Simulation summary

[PET-MAD-S 1.6 (machine-learned potential)] WC-type MoN (space group P-6m2), +2.25% shear strain between [1-100] and [11-20]: energy relative to the unstrained cell = 1.909 meV/atom, shear stress = 2.731 GPa
[MACE-MPA-0 (machine-learned potential)] rhombohedral TaMo6 (space group R-3m, #166), (0001) plane strained biaxially by +1%: energy relative to the unstrained cell = 3.552 meV/atom, mean in-plane stress, positive in tension = 3.512 GPa
[PET-OMAD-S (machine-learned potential)] Ag2ZnSnS4 (space group I-42m), +0.5% biaxial strain in the (110) plane: energy relative to the unstrained cell = 0.381 meV/atom, mean in-plane stress, positive in tension = 0.525 GPa
[DFT (LDA)] B1 NaF, (111) plane strained biaxially by +3%: energy relative to the unstrained cell = 6.072 meV/atom, mean in-plane stress, positive in tension = 2.878 GPa
[bond-order (force field)] CdZn4Te5 (space group P3m1), +2% biaxial strain in the (0001) plane, other dimensions held: energy relative to the unstrained cell = 7.184 meV/atom, mean in-plane stress, positive in tension = 1.901 GPa
[MACE-MPA-0 (machine-learned potential)] Pt2Mo-type VNi2, (010) plane strained biaxially by -0.8%: energy relative to the unstrained cell = 0.967 meV/atom, mean in-plane stress, positive in tension = -1.717 GPa
[PBEsol+D3(BJ)] tetragonal LiIn2SbTe2 (space group I-4m2, #119), (110) plane strained biaxially by -1.5%: energy relative to the unstrained cell = 2.050 meV/atom, mean in-plane stress, positive in tension = -0.611 GPa
[PET-MAD-S 1.6 (machine-learned potential)] BN (space group F-43m), +2% uniaxial strain along [001]: energy relative to the unstrained cell = 4.865 meV/atom, uniaxial stress, positive in tension = 13.37 GPa